Simulation summary

compound  space group  case  functional  remark  result
CdTe  F-43m  in hydrostatic tension  r2SCAN  -  lowest phonon frequency (over a small supercell's wavevectors without the translations, negative if imaginary, at 8% mean linear strain) 1.13 THz; lowest phonon frequency (over a small supercell's wavevectors without the translations, negative if imaginary, at 10% mean linear strain) 0.80 THz
IrSi  Pnma  MnP-type structure, axes b < a < c, in shear on (101) along [010], other stresses relaxed  r2SCAN  past the first instability in r2SCAN  lowest phonon frequency (of the zone-centre optical modes, negative if imaginary, at 17.5% shear strain) 2.42 THz
MoSi2  P6222  C40 structure, in shear on (0001) along [01-10], other stresses relaxed  r2SCAN  treated as a metal, though r2SCAN gives it a small gap  lowest phonon frequency (of the zone-centre optical modes, negative if imaginary, at 21% shear strain) 3.12 THz
BN  P63mc  wurtzite structure, in tension along [2-1-10], other stresses relaxed  r2SCAN  -  lowest phonon frequency (over a small supercell's wavevectors without the translations, negative if imaginary, at 10% tensile strain) 9.92 THz; lowest phonon frequency (over a small supercell's wavevectors without the translations, negative if imaginary, at 15% tensile strain) 8.60 THz
IrO2  P42/mnm  rutile-type structure, in tension along [110], other stresses relaxed  r2SCAN  -  lowest phonon frequency (over a small supercell's wavevectors without the translations, negative if imaginary, at 10% tensile strain) 2.56 THz; lowest phonon frequency (over a small supercell's wavevectors without the translations, negative if imaginary, at 12.5% tensile strain) 2.15 THz
Cu  Fm-3m  in tension along [211], other stresses relaxed  r2SCAN  past the first instability in r2SCAN  lowest phonon frequency (over a small supercell's wavevectors without the translations, negative if imaginary, at 10% tensile strain) 1.51 THz; lowest phonon frequency (over a small supercell's wavevectors without the translations, negative if imaginary, at 15% tensile strain) -1.35 THz
TaAl3  I4/mmm  D022 structure, under a constant hydrostatic pressure of 4 GPa, in shear on (001) along [010], other stresses relaxed, stress and strain counted from the hydrostatic state  r2SCAN  past the first instability in r2SCAN  lowest phonon frequency (over a small supercell's wavevectors without the translations, negative if imaginary, at 24.5% shear strain) -1.68 THz
Mo3Al  Pm-3n  Cr3Si-type structure, in shear on (001) along [110], other stresses relaxed  r2SCAN  -  lowest phonon frequency (over a small supercell's wavevectors without the translations, negative if imaginary, at 28% shear strain) 1.50 THz
GaSb  F-43m  under a constant hydrostatic tension of 2 GPa, in tension along [100], other stresses relaxed, stress and strain counted from the hydrostatic state  r2SCAN  -  lowest phonon frequency (over a small supercell's wavevectors without the translations, negative if imaginary, at 25% tensile strain) 1.33 THz
AlAs  F-43m  in tension along [210], other stresses relaxed  r2SCAN  -  lowest phonon frequency (over a small supercell's wavevectors without the translations, negative if imaginary, at 22.5% tensile strain) 2.49 THz
Ru  Fm-3m  in biaxial tension in (111), equal strains in the plane, free along its normal  r2SCAN  run without spin, though a magnetic state lies lower at the highest stress  lowest phonon frequency (over a small supercell's wavevectors without the translations, negative if imaginary, at 2% biaxial strain) 0.56 THz
PtAl2  Fm-3m  fluorite-type structure, under a constant hydrostatic pressure of 8 GPa, in tension along [111], other stresses relaxed, stress and strain counted from the hydrostatic state  r2SCAN  past the first instability in r2SCAN  lowest phonon frequency (over a small supercell's wavevectors without the translations, negative if imaginary, at 10% tensile strain) 0.74 THz; lowest phonon frequency (over a small supercell's wavevectors without the translations, negative if imaginary, at 12.5% tensile strain) -0.73 THz; lowest phonon frequency (over a small supercell's wavevectors without the translations, negative if imaginary, at 18.8% tensile strain) -1.85 THz; lowest phonon frequency (over a small supercell's wavevectors without the translations, negative if imaginary, at 30% tensile strain) -3.84 THz